Computed values

formula & space group & theory & result \\
\hline
FrAuSiS$_3$ & C2/m, No. 12 & r2SCAN+rVV10 & rms displacement at 298 K (Si, a) 0.146 Å; rms displacement at 298 K (Si, b) 0.137 Å; rms displacement at 298 K (Si, c) 0.131 Å; rms displacement at 298 K (S, a) 0.163 Å; rms displacement at 298 K (S, b) 0.149 Å; rms displacement at 298 K (S, c) 0.146 Å \\
La$_3$FeAlS$_7$ & P6$_3$, No. 173 & DFT-r2SCAN & rms displacement at 298 K (S, c) 0.100 Å; rms displacement at 298 K (S, perpendicular to c) 0.097 Å \\
Ba$_2$NbN$_3$ & C2/c, No. 15 & DFT-r2SCAN & rms displacement at 298 K (N, a) 0.116 Å; rms displacement at 298 K (N, b) 0.110 Å; rms displacement at 298 K (N, c) 0.102 Å \\
Ni(NO$_3$)$_2$·2H$_2$O & P2$_1$/c, No. 14 & r2SCAN+U+rVV10 & rms displacement at 298 K (H, a) 0.203 Å; rms displacement at 298 K (H, b) 0.192 Å; rms displacement at 298 K (H, c) 0.222 Å; rms displacement at 298 K (O, a) 0.111 Å; rms displacement at 298 K (O, b) 0.137 Å; rms displacement at 298 K (O, c) 0.119 Å \\